Computed values

cubic Ti1 W3 [Pm-3n] by LDA (VWN) -> density of electronic states g(E) within roughly 0.2 eV on either side of the Fermi level 1.053 states/eV per atom
tetragonal Nb2 P1 Si1 [P4mm] by HSE12s -> density of electronic states g(E) within roughly 0.2 eV on either side of the Fermi level 0.395 states/eV per atom, average band velocity magnitude at E_F 5.155 10⁵ m/s
tetragonal Co2 Hf1 Si2 [I4/mmm], at p = 4 GPa by DFT (LDA) -> density of electronic states g(E) within roughly 0.2 eV on either side of the Fermi level 0.463 states/eV per atom
TaNi2B2 [I4/mmm], on the lattice of HfNi2B2 by DFT (LDA) -> density of electronic states g(E) within roughly 0.2 eV on either side of the Fermi level 0.630 states/eV per atom
Hf6PtAl2 [P-62m], at 8 GPa by HSEsol -> density of electronic states g(E) within roughly 0.2 eV on either side of the Fermi level 0.556 states/eV per atom
TaW2Nb [Pm] by DFT-HSE06 -> density of electronic states g(E) within roughly 0.2 eV on either side of the Fermi level 0.650 states/eV per atom, average band velocity magnitude at E_F 5.939 10⁵ m/s
hexagonal titanium diselenide (TiSe2) [P63mc] by r²SCAN+rVV10 -> density of electronic states g(E) within roughly 0.2 eV on either side of the Fermi level 0.269 states/eV per atom
Mo4IrPt3 [Amm2] by DFT (LDA) -> density of electronic states g(E) within roughly 0.2 eV on either side of the Fermi level 0.630 states/eV per atom
MnFeB2 [Amm2], +3% biaxial strain in the (001) plane by DFT (LDA) -> density of electronic states g(E) within roughly 0.2 eV on either side of the Fermi level 0.653 states/eV per atom, average band velocity magnitude at E_F 2.662 10⁵ m/s, spin polarization near E_F -29.39 %, maximum spin magnetic moment on a single atom 1.799 μB
orthorhombic Al1 Mo2 [Cmcm] by DFT-PBEsol -> density of electronic states g(E) within roughly 0.2 eV on either side of the Fermi level 0.562 states/eV per atom, shear modulus (VRH average) 79.28 GPa, Hill Young's modulus E_H 211.5 GPa, unscreened plasma energy averaged over polarisation directions 5.247 eV, directionally averaged resistivity–mean free path product 10.74 10⁻¹⁶ Ω m², Poisson's ratio ν_H in the Hill approximation 0.334
ScAg [Cmcm] by optB88-vdW -> density of electronic states g(E) within roughly 0.2 eV on either side of the Fermi level 0.924 states/eV per atom, average band velocity magnitude at E_F 2.341 10⁵ m/s
TiCu2 [P6/mmm] by optB88-vdW -> density of electronic states g(E) within roughly 0.2 eV on either side of the Fermi level 0.760 states/eV per atom, average band velocity magnitude at E_F 3.879 10⁵ m/s